Pt at an W site in a-W50Si20N30, site-averaged | r2SCAN (remark: a learned potential made the glass) | Bader charge of Pt: -0.65 e | Bader volume of Pt: 18.9 Å³ | magnetic moment of Pt: 0 μB | distance from Pt to its nearest atom: 2.09 Å
divanadium nitride (V2N) in P-31m, platinum replacing nitrogen (Pt_N), energetically preferred site among the inequivalent ones | r2SCAN | Bader charge of Pt: -1.88 e | magnetic moment of Pt: 0 μB | relaxation volume: 15.7 Å³ | shortest Pt-V distance: 2.24 Å